First-principles data

Crystal  Space group  System  Theory  Remark  Result
orthorhombic Ga3AlPAs3  Pmm2, No. 25  Si_{Al}, sublattice concentration 1/4  WC  doubtful: it includes the strain energy of another functional's geometry  energy of substitution 1.7 eV
GeSiN2O  Cc  Ga substituting for Si, 16.7% Ga  DFT-LDA  -  total magnetic moment per cell 1 μ_B; maximum atom-resolved spin moment 0.118 μ_B
trigonal TaTi2O6  P-31m, No. 162  (11-20) facet, 5.0 Å slab  DFT (PBEsol)  -  total magnetic moment per atom 0.1 μ_B/atom
CaNbBi2O8  Cmmm  (010) surface, 10.7 Å film  DFT (PBEsol)  -  work function φ 6.1 eV
monoclinic CaMg3O12  C2, No. 5  -  HSE06 hybrid DFT  -  formation enthalpy -1.2 eV/atom
Mo2PtAl9  R3  Ga substituting for Al (site 3 of 5), 1 in 36  HSE06 hybrid DFT  doubtful: the cells may differ in a second way, such as a distortion that only some of them made, so their differences needn't come from the stated change  density of states N(E) averaged over approximately E_F ± 0.4 eV 0.275 states/eV per atom
Au3In3Sn2  -  (110) film, about 10 Å thick ({110} on the underlying tetragonal axes), with Sb for the outermost In  DFT (PBEsol)  -  nearest-neighbor distance averaged over all atoms 2.892 Å; thickness t measured between outermost atomic centres 7.397 Å; substituent–host nearest-neighbor distance in the film 2.729 Å
H-type La2Si2O7  P-1  In substituting for La (site 1 of 4), 1 in 8  HSE06 hybrid DFT  -  calculated widest band gap in the vicinity of the Fermi level 5.293 eV; calculated energy of the lowest unoccupied state relative to the highest occupied state 5.293 eV
tetragonal TaNb2As  I-4, No. 82  -  DFT (PBEsol)  -  density of states N(E) averaged over approximately E_F ± 0.4 eV 0.680 states/eV per atom; G_Hill 77.96 GPa; VRH Young's modulus 207.7 GPa; elastic stiffness c11 283.9 GPa; elastic stiffness c12 177.4 GPa; elastic stiffness c13 151.3 GPa
La8Rh3Co  R-3m  Zr substituting for La (next to 3 Rh), 1 in 16  r2SCAN meta-GGA  -  energy of substitution 0.8 eV
hexagonal URuAl  P-62m, No. 189  Al_{i}^0, 27-site supercell  DFT (PBEsol)  -  density of states N(E) averaged over approximately E_F ± 0.4 eV 1.567 states/eV per atom; degree of spin polarisation around E_F 27.15 %; total magnetic moment per cell 8.828 μ_B; maximum atom-resolved spin moment 1.422 μ_B
monoclinic MgH4O2Br2  C2/m, No. 12  Ar_{i}^0, 27-atom supercell, elemental reference states  N12  -  E_form 1.0 eV